HSE06 predicts that BSe [Fmm2] (remark: doubtful: it includes the strain energy of another functional's geometry) has an energy relative to the R-3m structure of 15.16 meV/atom.
RPA@r2SCAN gives SiP (silicon monophosphide) [R3m] an energy relative to the R-3m structure of 2.15 meV/atom.
RPA@r2SCAN gives Y2C [P-3m1] an energy relative to the R-3m structure of 36.70 meV/atom.
PBEsol gives 2H-silver aluminium oxide an energy relative to the R-3m structure of 0.02 meV/atom.
PET-MAD-S 1.6 (machine-learned potential) gives ordered BaS₀.₅Te₀.₅ [R3m] an energy relative to the R-3m structure of 66.31 meV/atom.
r²SCAN predicts that ordered SrSe₀.₅Te₀.₅ [P4/mmm] has an energy relative to the R-3m structure of 25.47 meV/atom.
HSE06 gives Sc₂C (discandium carbide) [Pnnm] (remark: doubtful: it includes the strain energy of another functional's geometry) an energy relative to the R-3m structure of 115.3 meV/atom.
PET-OMat-S (machine-learned potential) predicts that Sb₂S₂Te [R3m] (remark: doubtful: it includes the strain energy of another functional's geometry) has an energy relative to the R-3m structure of -59.68 meV/atom.
RPA@r2SCAN predicts that ordered Sr₀.₅Ca₀.₅O [I4₁/amd] has an energy relative to the R-3m structure of 9.54 meV/atom.